DFT results

1. Tm3ScS6 in Ia-3: DD-r²SCANH (remark: 4f levels left out) calculated band gap 3.57 eV
2. SrAuSF in Cmme: DFT (r2SCAN) calculated band gap 1.50 eV
3. Cs(N₂O₃)(NO₃) in P1: GW (G0W0 from HSE06) calculated band gap 5.69 eV
4. ScNbO3 in R-3: DFT (r2SCAN) calculated band gap 0.16 eV
5. Y₂Os₂O₇ pyrochlore: hybrid DFT (HSE06) calculated band gap 1.34 eV
6. YbBeCl4 in Pnna: DD-r²SCANH with spin-orbit coupling calculated band gap 5.39 eV
7. AlOI (aluminum oxyiodide) in Pca2₁: hybrid DFT (HSE06) calculated band gap 2.80 eV
8. Ga₃Se₄ in Pnma: r²SCAN+rVV10 calculated band gap 1.29 eV
9. GaRuO4 in P-421m: DFT (r2SCAN) calculated band gap 0.19 eV
10. As₉F in R3: hybrid DFT (HSE06) calculated band gap 1.95 eV
11. GeSiO4 in I-4: hybrid DFT (HSE06) calculated band gap 6.80 eV
12. Ca₆Pd₅RhF₂₄ in P1̄: hybrid DFT (HSE06) calculated band gap 2.67 eV
13. HgCoS₂ in R3m: DFT (r2SCAN) calculated band gap 1.01 eV
14. BeB2C2 in Pm: r²SCANh calculated band gap 2.40 eV
15. SrCaSi in Pnma: DFT (r2SCAN) calculated band gap 0.69 eV
16. Ti₂O₃ (titanium(III) oxide) in Immm: r²SCAN+U calculated band gap 0.71 eV [measured: Ti2O3 (corundum): band gap = 0.1 eV (approximate, low-temperature semiconducting phase)]
17. Bi₂IrO₅ in Immm: r²SCAN+rVV10 calculated band gap 0.00 eV
18. TbInSiO5 in P-1: r²SCAN+rVV10 (remark: 4f levels left out) calculated band gap 3.16 eV
19. Zn2AlO2(AsO4) in Cmcm: r²SCAN+rVV10 calculated band gap 2.36 eV
20. Rb₃Fe₂GaO₆ in P2₁: hybrid DFT (HSE06) calculated band gap 4.43 eV
21. Ba3CS in Pnma: DFT (r2SCAN) calculated band gap 0.00 eV
22. Be3(BO3)(CO3)(OH) in P1: hybrid DFT (HSE06) calculated band gap 7.44 eV
23. LaSbAs₂ in Cm: hybrid DFT (HSE06) calculated band gap 0.00 eV
24. BeSi₂O₅ in C2/m: r²SCAN+rVV10 calculated band gap 6.05 eV
25. BeSiN₂ (beryllium silicon nitride) in R32: GW (G0W0 from r²SCAN) calculated band gap 5.76 eV
26. CsNa₇S₂₀ in C2/c: hybrid DFT (HSE06) calculated band gap 2.78 eV
27. Sc₂GaN₃ in Imm2: DFT (r2SCAN) calculated band gap 1.05 eV
28. BaSeS₂ in P4̄2₁m: r²SCAN+rVV10 calculated band gap 1.57 eV
29. Cs₂TlInS₄ in C2: hybrid DFT (HSE06) calculated band gap 3.01 eV
30. Tl₂TeO₆ in P2₁2₁2₁: hybrid DFT (HSE06) calculated band gap 1.11 eV
31. Ca₄O₃ in Pmm2: DFT (r2SCAN) calculated band gap 0.00 eV
32. SbSiSe₄ in C2/m: r²SCAN+rVV10 calculated band gap 0.26 eV